r²SCAN gives Sr2TmSbO6 (P21/c) (temperature: 300 K) a size of cubic forces relative to harmonic forces in per cent for classical thermal motion of 14, a percent 4-phonon contribution to τ⁻¹ of heat-carrying phonons of 9 and a 100 × κC/(κP + κC) of 11.
r²SCAN gives L10-ordered MnGa a thermal pressure slope ∂Pth/∂T along a at 300 K of 5.1 MPa/K, a thermal pressure coefficient along the b axis at 300 K of 5.1 MPa/K and a thermal pressure coefficient along the c axis at 300 K of 4.3 MPa/K.
r²SCAN + SOC predicts that p-type carriers in β-PrZnPO (R-3m) has a 600 K Seebeck coefficient when doped to 1e+18 carriers per cubic centimeter of 600 μV/K, a 600 K Seebeck coefficient when doped to 1e+19 carriers per cubic centimeter of 403 μV/K, a 600 K Seebeck coefficient when doped to 1e+20 carriers per cubic centimeter of 210 μV/K and a 600 K Seebeck coefficient when doped to 1e+21 carriers per cubic centimeter of 45 μV/K.
r²SCAN predicts that YSi3 (I4/mmm) (at 300 K) (remark: metallic, and in good metals electrons carry most of the heat; the lattice part leaves out scattering by electrons, so may be too high) has an electronic thermal conductivity from the Wiedemann–Franz law at 300 K of 19 W/(m·K), a κph ∥ a of 3.2 W/(m·K), a lattice thermal conductivity along [010] of 3.2 W/(m·K) and a phonon thermal conductivity parallel to c of 3.6 W/(m·K).
r²SCAN predicts that the scandium indium sulfide Sc3InS6 (R3) has a peak electromechanical coupling k² of the shear thickness mode of 0.3 %, a maximum e31,f of 0.24 C/m² and an energy-harvesting figure of merit FOM_max of 0.28 GPa.
r²SCAN gives tetragonal TaNi3 (temperature: 300 K) a size of cubic forces relative to harmonic forces in per cent for classical thermal motion of 13, a percent 4-phonon contribution to τ⁻¹ of heat-carrying phonons of 6 and a 100 × κC/(κP + κC) of 1.
r²SCAN+rVV10 gives the silver cadmium aluminum selenide AgCd2AlSe4 (I-42m) an isochoric specific heat capacity (298 K) of 0.279 J/(g K).
r²SCAN + SOC gives conduction electrons in pyrochlore In2Ge2O7 a 300 K Seebeck coefficient when doped to 1e+18 carriers per cubic centimeter of -303 μV/K, a 300 K Seebeck coefficient when doped to 1e+19 carriers per cubic centimeter of -128 μV/K and a 300 K Seebeck coefficient when doped to 1e+20 carriers per cubic centimeter of -34 μV/K.
r²SCAN predicts that SrLaMgTaO6 (Pc) has a Sr-projected mean phonon frequency of 139 cm-1, a La-projected mean phonon frequency of 124 cm-1, a Mg-projected mean phonon frequency of 336 cm-1, a Ta-projected mean phonon frequency of 183 cm-1 and an O-projected mean phonon frequency of 412 cm-1.
r²SCAN gives Nb8In intermetallic (I4/mmm) a superconducting gap Δ of 1.5 meV, a relative spread of SC gap values of 31 %, a λL of 62 nm, a coherence length of 26 nm, a γ (with electron-phonon mass enhancement) of 43 mJ/(K² mol of formula units) and a total DOS at the Fermi level (both spins) of 1.01 per eV per atom.
r²SCAN predicts that Sr5Cu2O8 (I4/mmm) has a vibrational Helmholtz energy A_vib at 50 K of 53 meV atom⁻¹, a vibrational Helmholtz energy A_vib at 100 K of 51 meV atom⁻¹, a vibrational Helmholtz energy A_vib at 200 K of 39 meV atom⁻¹, a vibrational Helmholtz energy A_vib at 298 K of 19 meV atom⁻¹, a vibrational Helmholtz energy A_vib at 600 K of -82 meV atom⁻¹ and a vibrational Helmholtz energy A_vib at 1000 K of -273 meV atom⁻¹.
r²SCAN predicts that AgBiOF2 (Cmcm) has a vibrational Helmholtz energy A_vib at 50 K of 37 meV atom⁻¹, a vibrational Helmholtz energy A_vib at 100 K of 32 meV atom⁻¹, a vibrational Helmholtz energy A_vib at 200 K of 13 meV atom⁻¹, a vibrational Helmholtz energy A_vib at 298 K of -17 meV atom⁻¹, a vibrational Helmholtz energy A_vib at 600 K of -148 meV atom⁻¹ and a vibrational Helmholtz energy A_vib at 1000 K of -382 meV atom⁻¹.
r²SCAN gives YbCuBi intermetallic (P63mc) a highest lattice vibrational frequency of 150 cm-1, a DOS-weighted average phonon frequency ωav of 92 cm-1, an equivalent Debye temperature for the first phonon frequency moment of 176 K, a largest frequency gap in the phonon band structure of 22 cm-1, a zero-point vibrational energy (ZPVE) of 17.1 meV atom⁻¹ and an isochoric specific heat capacity (298 K) of 0.165 J/(g K).
HSE06 + SOC predicts that conduction electrons in C3H8CaNO7P (P21) has a peak thermoelectric power factor per relaxation time at 300 K of 5.0 ×10¹⁰ W/(m K² s), a peak thermoelectric power factor per relaxation time at 600 K of 6.2 ×10¹⁰ W/(m K² s) and a peak thermoelectric power factor per relaxation time at 900 K of 5.3 ×10¹⁰ W/(m K² s).
HSE06 + SOC gives conduction electrons in C8H6Br2HgN4 (P21/c) a 900 K Seebeck coefficient when doped to 1e+18 carriers per cubic centimeter of -726 μV/K, a 900 K Seebeck coefficient when doped to 1e+19 carriers per cubic centimeter of -528 μV/K, a 900 K Seebeck coefficient when doped to 1e+20 carriers per cubic centimeter of -328 μV/K and a 900 K Seebeck coefficient when doped to 1e+21 carriers per cubic centimeter of -121 μV/K.
r²SCAN gives AgC12N2H8Cl (C2) (remark: signs depend on the cell's orientation) a second-harmonic generation coefficient d22 of 4.06 pm/V, a second-harmonic generation coefficient d16 of -3.50 pm/V, a second-harmonic generation coefficient d14 of 0.76 pm/V and a second-harmonic generation coefficient d23 of -0.56 pm/V.
r²SCAN predicts that the palladium oxide PdO2 (Pnnm) has an average energy of the polar longitudinal-optic modes of 62 meV.
r²SCAN predicts that the strontium nickel carbide SrNiC2 (Amm2) has a frequency of the highest polar LO mode of 1519 cm-1.
r²SCAN and HSE06 gives Ba3CuNb2O9 (C2/m) a static dielectric constant ε0 of 44.1. In experiments on Ba3CuNb2O9 (phase not stated), the static permittivity is 50 (ceramic, 298 K, small-signal, approximate).
r²SCAN gives the barium thulium oxide Ba3Tm4O9 (R32) (remark: signs depend on the cell's orientation) a piezoelectric tensor component e11 of 0.07 C/m² and a piezoelectric tensor component e14 of -0.18 C/m².
r²SCAN predicts that the aluminum vanadium oxide AlVO4 (P-1) (temperature: 600 K) has a lattice contribution to the thermal conductivity of 4.2 W/(m·K), a phonon thermal conductivity of the isotopically pure crystal of 4.2 W/(m·K), a lattice thermal conductivity of a polycrystal with 100 nm grains of 3.3 W/(m·K), a lattice contribution to the thermal diffusivity of 1.3 mm²/s, an isochoric heat capacity Cv of 3.11 MJ/(m³ K) and an anharmonic linewidth/frequency (heat-capacity-weighted, %) of 3.1.
r²SCAN predicts that Pd2In3 intermetallic (P-3m1) has a λ of 0.25, a relative contribution of the three lowest phonon branches to λ of 29 %, a superconducting Tc of 0.00 K, an anisotropic superconducting transition temperature of 0.00 K, a γ (with electron-phonon mass enhancement) of 3.9 mJ/(K² mol of formula units) and a total DOS at the Fermi level (both spins) of 0.27 per eV per atom.
r²SCAN+U predicts that CaFeP2O7 (P-1) has a one-dimensional r.m.s. amplitude of vibration of calcium atoms at 298 K of 0.116 Å, a one-dimensional r.m.s. amplitude of vibration of iron atoms at 298 K of 0.083 Å, a one-dimensional r.m.s. amplitude of vibration of phosphorus atoms at 298 K of 0.074 Å and a one-dimensional r.m.s. amplitude of vibration of oxygen atoms at 298 K of 0.097 Å.
r²SCAN + SOC predicts that p-type carriers in lead oxide Pb2O3 (Cmcm) (remark: The undoped crystal's own electrons and holes change the coefficient by 10 μV/K or more up to 10¹⁸ per cm³ at 900 K, and the second set's often at heavier doping and lower temperature too. Those values hang on the gap, and on giving electrons and holes the same relaxation time. r2SCAN usually makes a gap too narrow. HSE06 gives these bands a gap of 1.86 eV) has a 900 K Seebeck coefficient when doped to 1e+18 carriers per cubic centimeter of 779 μV/K, a 900 K Seebeck coefficient when doped to 1e+19 carriers per cubic centimeter of 631 μV/K, a 900 K Seebeck coefficient when doped to 1e+20 carriers per cubic centimeter of 434 μV/K and a 900 K Seebeck coefficient when doped to 1e+21 carriers per cubic centimeter of 240 μV/K.
r²SCAN predicts that MgS (R3m) (remark: signs depend on the cell's orientation) has a piezoelectric tensor component e15 of -0.18 C/m², a piezoelectric tensor component e22 of -0.08 C/m², a piezoelectric tensor component e31 of -0.20 C/m² and a piezoelectric tensor component e33 of 0.43 C/m².
r²SCAN gives the lithium gold fluoride LiAuF4 (C2/c) a high-frequency dielectric constant ε∞ of 2.54, an ionic permittivity of 2.15, a refractive index of 1.59, a double refraction of 0.093, a below-bandgap Fresnel reflectance of 0.052 and an electronic polarisability of 6.23 Å³ per formula unit.
r²SCAN + SOC predicts that AgRhSe2 (R-3m) (remark: The undoped crystal's own electrons and holes change the coefficient by 10 μV/K or more up to 10¹⁸ per cm³ at 300 K, up to 10²⁰ at 600 K and up to 10²⁰ at 900 K, and the second set's often at heavier doping and lower temperature too. Those values, of which some even have their sign reversed, hang on the gap, and on giving electrons and holes the same relaxation time. r2SCAN usually makes a gap too narrow. HSE06 gives these bands a gap of 0.70 eV) has an intrinsic charge-carrier density (ni, 300 K) of 9.6e+16 per cm³, an intrinsic charge-carrier density (ni, 600 K) of 6e+18 per cm³ and an intrinsic charge-carrier density (ni, 900 K) of 3.1e+19 per cm³.
r²SCAN+rVV10 gives KAmSe4 (P4/nbm) a square root of the c-axis mean-square displacement (MSD) of K at 298 K of 0.116 Å, an rms vibrational amplitude of potassium in a direction perpendicular to c at 298 K of 0.152 Å, a square root of the c-axis mean-square displacement (MSD) of Am at 298 K of 0.103 Å, an rms vibrational amplitude of americium in a direction perpendicular to c at 298 K of 0.094 Å, a square root of the c-axis mean-square displacement (MSD) of Se at 298 K of 0.112 Å and an rms vibrational amplitude of selenium in a direction perpendicular to c at 298 K of 0.105 Å.
r²SCAN + SOC predicts that ordered MgTe0.5S0.5 (R3m) has a thermopower S (undoped, T = 900 K) of -461 μV/K.
r²SCAN predicts that ScInTeO6 (P-31c) has a ν of the strongest IR band of 445 cm-1, an intensity of the strongest IR band of 1966 km/mol, a summed IR intensity ΣI_IR of 7343 km/mol and a frequency of the highest polar LO mode of 742 cm-1.
r²SCAN predicts that MgB9N (R-3m) (remark: without LO-TO splitting) has a highest-frequency Γ mode without LO–TO splitting of 1210 cm-1.
r²SCAN + SOC gives p-type carriers in ordered BaTe0.5Se0.25S0.25 (P2/m) a peak thermoelectric power factor per relaxation time at 300 K of 5.0 ×10¹⁰ W/(m K² s), a peak thermoelectric power factor per relaxation time at 600 K of 17 ×10¹⁰ W/(m K² s) and a peak thermoelectric power factor per relaxation time at 900 K of 28 ×10¹⁰ W/(m K² s).